Co1 Gd1 Pb1 Si2 in Aem2, no. 39 was studied in PET-OMat-S (machine-learned potential), where its bulk modulus B$_{0}$ equals 82 GPa.